Within hybrid DFT (HSE06), C_i near the SiO2/4H-SiC(0001) and (000-1) interfaces (structure model 3) (distance 0.6 Å into a-SiO2 from interface 2 with C-face 4H-SiC (000-1), bonding: 1 C + 1 O (q = +2), 1 C + 1 H + 1 O + 1 Si (q = -2)) (remark: one site in one model; includes a wider rearrangement of the stack; a charge may be bound only by the small cell; this method missed its lab check) is found to have a U_eff = E(q+1) + E(q−1) − 2E(q) at q = 0 of 3.40 eV.
an N vacancy near the interface of Si3N4 on the polar faces of GaN (1.8 Å into the amorphous Si3N4 from interface 2, the N face, (000-1), of GaN against Si3N4, at a site bonded to 3 Si) was studied in hybrid DFT (HSE06) (remark: one site in one model; this method missed its lab check), where its U_eff = E(q+1) + E(q−1) − 2E(q) at q = +2 equals 0.58 eV, its U_eff = E(q+1) + E(q−1) − 2E(q) at q = +1 equals 1.43 eV and its U_eff = E(q+1) + E(q−1) − 2E(q) at q = 0 equals -1.34 eV.
V_Ge near the interface of a pseudomorphic Ge film on Si(001) (8.0 Å into the Ge from interface 1, Ge coordination 4) was studied in HISS (remark: one site in one model; the same calculation in HSE06 missed its lab check), where its U_eff = E(q+1) + E(q−1) − 2E(q) at q = -1 equals 0.27 eV.
Within hybrid DFT (HSE06), an O vacancy close to the o-HfO2(100)/a-SiO2 heterointerface (in orthorhombic HfO2, 0.3 Å from interface 2, at a mixed 2Hf/1Si coordinated site) (remark: one site in one model; a nearby site is lower; a lower state of another sort isn't counted; this method missed its lab check) is found to have a U_eff = E(q+1) + E(q−1) − 2E(q) at q = 0 of 2.70 eV.
Within TASK, O vacancy close to the Si(001)/Si2N2O interface (layer: amorphous Si2N2O, distance from interface 2: 1.8 Å, bonded atoms: 2 Si) (remark: one site in one model; the defect moves or rebonds away from this site; its rebonding leaves an atom further out short of a bond; the same calculation in HSE06 missed its lab check) is found to have a U_eff = E(q+1) + E(q−1) − 2E(q) at q = +1 of 1.76 eV.
V_P near the Al2O3/InP(001) interface with In termination (2.0 Å deep in InP, measured from interface 1 (upper cation-terminated (001) face of InP against Al2O3), 4 In neighbours) was studied in hybrid DFT (HSE06) (remark: one site in one model; includes a wider rearrangement of the stack; this method missed its lab check), where its U_eff = E(q+1) + E(q−1) − 2E(q) at q = +2 equals -1.18 eV.
a Ga vacancy near the interface of SiO2 on polar GaN (GaN (0001) Ga-face against SiO2, interface 1, 0.6 Å into GaN, site bonded to 3 N + 1 O) was studied in DFT (r2SCAN) (remark: one site in one model; a nearby site is lower; a lower state of another sort isn't counted; includes a wider rearrangement of the stack; the carrier is trapped on other atoms nearby; the same calculation in HSE06 missed its lab check), where its U_eff = E(q+1) + E(q−1) − 2E(q) at q = 0 equals -2.36 eV and its U_eff = E(q+1) + E(q−1) − 2E(q) at q = -1 equals 0.51 eV.
Within TASK, an N vacancy near the interface of Al2SiO5 on GaN(0001) (1.5 Å into the GaN from interface 1, the Ga face, (0001), of GaN against Al2SiO5, at a site bonded to 4 Ga) (remark: one site in one model; the defect moves or rebonds away from this site; the same calculation in HSE06 missed its lab check) is found to have a U_eff = E(q+1) + E(q−1) − 2E(q) at q = 0 of -0.59 eV.
a Si vacancy near the interface of nitrided SiO2 on Si(110) (8.4 Å into the Si from interface 1, Si coordination 4) was studied in HISS (remark: one site in one model; the same calculation in HSE06 missed its lab check), where its U_eff = E(q+1) + E(q−1) − 2E(q) at q = +1 equals 0.33 eV, its U_eff = E(q+1) + E(q−1) − 2E(q) at q = 0 equals 0.56 eV and its U_eff = E(q+1) + E(q−1) − 2E(q) at q = -1 equals 0.22 eV.
Within hybrid DFT (HSE06), near-interface O interstitial in HfO2/Ge(001) (0.5 Å into the Ge from interface 1, the upper (001) face of Ge against HfO2, bonded to 2 Ge at charge +2, bonded to 1 Ge + 1 Hf at charge -2) (remark: one site in one model; includes a wider rearrangement of the stack; not converged with the cell's size; this method missed its lab check) is found to have a U_eff = E(q+1) + E(q−1) − 2E(q) at q = +1 of -0.75 eV.
interstitial O2 in a-InGaZnO with In:Ga:Zn = 2:1:3 (next to a void, where at charge 0 it settles as molecular O2 in the triplet state, one O lacking metal bonds and the other forming a 2.39 Å bond to Zn) was studied in HISS (remark: a learned potential made the glass; not checked against measurements, and a related check on crystals missed; one site in one model; includes a lasting rearrangement of the glass), where its defect correlation energy U_eff equals 0.23 eV.
near-interface Ga_As in the pseudomorphic In0.5Ga0.5As/InP(001) heterostructure (6.7 Å deep in In0.5Ga0.5As from interface 1, site coordinated by 2 Ga and 2 In) was studied in DFT (r2SCAN) (remark: one site in one model; the same calculation in HSE06 missed its lab check), where its U_eff = E(q+1) + E(q−1) − 2E(q) at q = -1 equals 0.33 eV.
In vacancy close to the In0.5Ga0.5As(110)/Al2O3 interface (distance 7.0 Å into In0.5Ga0.5As from interface 2, (110) lower face of In0.5Ga0.5As meeting Al2O3, site coordinated by 4 As) was studied in TASK (remark: one site in one model; the same calculation in HSE06 missed its lab check), where its U_eff = E(q+1) + E(q−1) − 2E(q) at q = -1 equals -0.04 eV and its U_eff = E(q+1) + E(q−1) − 2E(q) at q = -2 equals 0.37 eV.
Within DFT (r2SCAN), O at an interstitial site in amorphous In-Ga-Zn oxide (In:Ga:Zn = 4:2:3 at. ratio) (at a site where it rests at charge 0 as a peroxide ion, with O bonded to Ga at 1.96 Å, Zn at 2.07 Å, and O bonded to Zn at 2.19 Å, In at 2.29 Å, In at 2.37 Å) (remark: a learned potential made the glass; not checked against measurements, and a related check on crystals missed; a single hole may be bound too weakly; one site in one model) is found to have a defect correlation energy U_eff of -0.40 eV.
Within DFT (r2SCAN), an O vacancy near the interface of amorphous La2O3 on amorphous HfO2 (5.4 Å into the amorphous HfO2 from interface 1, at a site bonded to 3 Hf) (remark: one site in one model; not converged with the cell's size; a lower structure may be missing; the same calculation in HSE06 missed its lab check) is found to have a U_eff = E(q+1) + E(q−1) − 2E(q) at q = +1 of -0.50 eV.
oxygen interstitial close to the amorphous Al2O3/amorphous InGaZn4O7 interface (site in a-Al2O3 at 0.1 Å from interface no. 1, bound to 2 O in the +2 state and to 2 Al plus 3 Zn in the -2 state) was studied in HISS (remark: one site in one model; not converged with the cell's size; its depth differs with its charge; the same calculation in HSE06 missed its lab check), where its U_eff = E(q+1) + E(q−1) − 2E(q) at q = +1 equals -0.15 eV.
self-trapped holes (a peroxide at charge +2) in amorphous InGaZnO4 (cooled at 270 K/ps) (within a few angstroms of a valence-band-edge oxygen atom, originally with zinc neighbors at 1.94, 1.99 and 2.00 Å and one indium at 2.22 Å) was studied in hybrid DFT (HSE06) (remark: a learned potential made the glass; not checked against measurements, and a related check on crystals missed; a single hole may be bound too weakly; one site in one model; includes a lasting rearrangement of the glass), where its defect correlation energy U_eff equals -0.57 eV.
interstitial O near the interface of SiO2 on Si3N4 (3.0 Å into the amorphous SiO2 from interface 1, bonded to 2 Si at charge 0, bonded to 2 Si at charge -2) was studied in DFT (r2SCAN) (remark: one site in one model; the defect moves or rebonds away from this site; not converged with the cell's size; its depth differs with its charge; the same calculation in HSE06 missed its lab check), where its U_eff = E(q+1) + E(q−1) − 2E(q) at q = -1 equals 0.02 eV.
substitutional N on an O site near the amorphous HfO2/amorphous InGaZn4O7 interface (z = 4.0 Å into a-InGaZn4O7 (z = 0 at interface 2), bonding neighbors: 1 Ga, 2 Zn) was studied in hybrid DFT (HSE06) (remark: one site in one model; not converged with the cell's size; this method missed its lab check), where its U_eff = E(q+1) + E(q−1) − 2E(q) at q = +2 equals 1.23 eV, its U_eff = E(q+1) + E(q−1) − 2E(q) at q = +1 equals -0.33 eV and its U_eff = E(q+1) + E(q−1) − 2E(q) at q = 0 equals 0.24 eV.
Within hybrid DFT (HSE06), vacant O site near the boundary between non-crystalline La2O3 and non-crystalline SiO2 (layer: amorphous SiO2, distance from interface 1: 4.4 Å, bonded atoms: 2 Si) (remark: one site in one model; includes a wider rearrangement of the stack; not converged with the cell's size; an unsure charge correction; this method missed its lab check) is found to have a U_eff = E(q+1) + E(q−1) − 2E(q) at q = +1 of 0.36 eV.
Within hybrid DFT (HSE06), an Al vacancy in the near-interface region of SiO2 on polar-face Al0.25Ga0.75N (depth 1.4 Å in Al0.25Ga0.75N, interface 2 = N-polar (000-1) Al0.25Ga0.75N meeting SiO2, 4 N nearest neighbours) (remark: one site in one model; this method missed its lab check) is found to have a U_eff = E(q+1) + E(q−1) − 2E(q) at q = -2 of 0.88 eV.
the oxygen vacancy near the interface between amorphous Al2O3 and SnO(001) (layer: amorphous Al2O3, distance from interface 2: 2.6 Å, bonded atoms: 3 Al) was studied in HSE06+D3(BJ) (remark: one site in one model; a lower structure may be missing; this method missed its lab check), where its U_eff = E(q+1) + E(q−1) − 2E(q) at q = +1 equals -0.73 eV.
Within HISS, an O vacancy near the interface of HfSiO4 on Si(001) (7.1 Å into the amorphous HfSiO4 from interface 1, the upper (001) face of Si against HfSiO4, at a site bonded to 2 Hf + 1 Si) (remark: one site in one model; a nearby site is lower; a lower state of another sort isn't counted; not converged with the cell's size; a lower structure may be missing; the same calculation in HSE06 missed its lab check) is found to have a U_eff = E(q+1) + E(q−1) − 2E(q) at q = +1 of -1.73 eV.
Within hybrid DFT (HSE06), interstitial O near the interface of amorphous ZrO2 on amorphous Al2O3 (5.5 Å into the amorphous Al2O3 from interface 1, bonded to 2 Al + 1 O at charge 0, bonded to 4 Al at charge -2) (remark: one site in one model; includes a wider rearrangement of the stack; not converged with the cell's size; this method missed its lab check) is found to have a U_eff = E(q+1) + E(q−1) − 2E(q) at q = -1 of -0.01 eV.
near-interface H interstitial in Si3N4/Si(111) (1.3 Å from interface 2 in a-Si3N4, bonded to 1 N for q = +1 and to 1 N for q = -1) was studied in hybrid DFT (HSE06) (remark: one site in one model; its rebonding leaves an atom further out short of a bond; the H stays a proton, with its electrons on the stack's own atoms; not converged with the cell's size; this method missed its lab check), where its U_eff = E(q+1) + E(q−1) − 2E(q) at q = 0 equals 0.01 eV.
gallium interstitial close to the amorphous Al2O3/amorphous InGa3Zn2O8 interface (1.3 Å into the amorphous InGa3Zn2O8 from interface 1, bonded to 4 O at charge +3, bonded to 1 Ga + 3 O at charge +1) was studied in DFT (r2SCAN) (remark: one site in one model; includes a wider rearrangement of the stack; the defect moves or rebonds away from this site; not converged with the cell's size; an unsure charge correction; the same calculation in HSE06 missed its lab check), where its U_eff = E(q+1) + E(q−1) − 2E(q) at q = +2 equals -2.13 eV.
Within TASK, interstitial O near the interface of Al2O3 on GaN(0001) (0.0 Å into the GaN from interface 2, the N face, (000-1), of GaN against Al2O3, bonded to 3 Ga at charge +2, bonded to 3 Al at charge -2) (remark: one site in one model; includes a wider rearrangement of the stack; the defect moves or rebonds away from this site; its depth differs with its charge; the same calculation in HSE06 missed its lab check) is found to have a U_eff = E(q+1) + E(q−1) − 2E(q) at q = +1 of -0.84 eV.
Within TASK, a Ge vacancy defect near the (001) Ge/GeO2 interface (0.9 Å into the Ge from interface 1, at a site bonded to 2 Ge + 2 O) (remark: one site in one model; the defect moves or rebonds away from this site; includes a wider rearrangement of the stack; the carrier is trapped on other atoms nearby; not converged with the cell's size; the same calculation in HSE06 missed its lab check) is found to have a U_eff = E(q+1) + E(q−1) − 2E(q) at q = -1 of -0.81 eV.
interstitial hydrogen near the interfaces of Si3N4 with the two polar faces of Al0.25Ga0.75N (in amorphous Si3N4, 0.1 Å from interface 2 with N-face Al0.25Ga0.75N(000-1), bonded to 1 N in charge state +1 and to 1 Si in charge state -1) was studied in TASK (remark: one site in one model; the H stays a proton, with its electrons on the stack's own atoms; the same calculation in HSE06 missed its lab check), where its U_eff = E(q+1) + E(q−1) − 2E(q) at q = 0 equals -1.53 eV.
a missing O atom near the interface of noncrystalline SiO2 with the β-Ga2O3(-201) surface (1.0 Å into β-Ga2O3 from interface 1, site bonded to 3 Ga) was studied in hybrid DFT (HSE06) (remark: one site in one model; this method missed its lab check), where its U_eff = E(q+1) + E(q−1) − 2E(q) at q = +1 equals -0.37 eV.
Within hybrid DFT (HSE06), substitutional In on an Hf site near the amorphous HfO2/amorphous In2O3 interface (layer: amorphous HfO2, distance from interface 1: 2.2 Å, bonded atoms: 6 O) (remark: one site in one model; involves a charge at which the stack's own anions bond to each other; this method missed its lab check) is found to have a U_eff = E(q+1) + E(q−1) − 2E(q) at q = 0 of -0.82 eV.
Within TASK, a near-interface H interstitial at Al2O3 on Al0.25Ga0.75N(0001) (5.0 Å into the Al0.25Ga0.75N from interface 2, the N face, (000-1), of Al0.25Ga0.75N against Al2O3, bonded to 1 N at charge +1, bonded to 2 Al + 1 Ga at charge -1) (remark: one site in one model; the same calculation in HSE06 missed its lab check) is found to have a U_eff = E(q+1) + E(q−1) − 2E(q) at q = 0 of -2.63 eV.